Calculated properties

According to DFT-r2SCAN, silver on a lattice site (AgGe) in diamond-cubic Ge (experimental lattice constants, q = +1) (remark: such values missed their lab check; the ground state's spin is unsure; one k-point can split like atoms by about 0.3 eV) has an initial-state Ge 2p core-level binding energy shift relative to the pristine crystal for an atom 2.4 Å from the defect center of -0.64 eV, an initial-state E_B(defective) − E_B(pristine) for Ge 2p, averaged over 3 atoms 2.5 Å from the defect center of 0.09 eV, a mean Ge 2p BE shift vs. defect-free bulk in the initial-state approximation (3 atoms 4.0 Å from the defect centre, lower-valued of 2 groups at this distance) of -0.07 eV, a Ge 2p BE(defective) − BE(pristine), initial state only, 6-atom mean for the higher-valued of 2 kinds of site at 4.0 Å from the defect centre of 0.18 eV, an initial-state E_B(defective) − E_B(pristine) for Ge 2p, averaged over 2 atoms 4.1 Å from the defect center of 0.03 eV and an initial-state Ge 2p core-level binding energy shift relative to the pristine crystal for an atom 4.7 Å from the defect center of 0.12 eV.